First-principles data

Y2V2O3S3 (P-4m2) / PBEsol / D_calc 4.385 g/cm³ / avg. NN distance rNN 2.180 Å / unit-cell edge length a 3.679 Å / lattice parameter c 11.86 Å / mean bond length between the V site and its 5 nearest neighbours 2.079 Å
BiGaSb2Te6 (R3m) / r2SCAN+D3(BJ) / D_calc 6.744 g/cm³ / avg. NN distance rNN 2.978 Å / unit-cell edge length a 4.238 Å / lattice parameter c 61.16 Å / mean bond length between the Ga site and its 6 nearest neighbours 2.914 Å